* MgZn5S2Se4 (Cm): r2SCAN+D3(BJ)-ATM electron band mass 0.16 m₀
* Ca2CdWO6 (R3): LDA electron band mass 1.24 m₀
* Cd4SSeTe2 (P3m1): HSE12 electron band mass 0.13 m₀
* Cu2CdGeS3Se (Cm): GGA-PBEsol (remark: doubtful: the gap is so narrow that the bands may be inverted) electron band mass 0.05 m₀
* sodium hexabromoplatinate(IV) (R-3): rVV10 electron band mass 1.76 m₀
* MgCdZn2S4 (I-42m): r2SCAN+D3(BJ)-ATM electron band mass 0.21 m₀
* HfZr2S3Se3 (P3m1): HSE06+D3(BJ) electron band mass 0.54 m₀
* KNaAg2Te2 (P-3m1): GGA-PBEsol electron band mass 0.06 m₀
* BaSr3Cl4I4 (I4mm): GGA-PBEsol (remark: doubtful) electron band mass 0.52 m₀
* Ag4C2S5O (P1): r²SCAN electron band mass 0.67 m₀
* LiSiNO (R3m): LDA electron band mass 0.46 m₀
* SrMg7O8 (P3m1): LDA electron band mass 0.34 m₀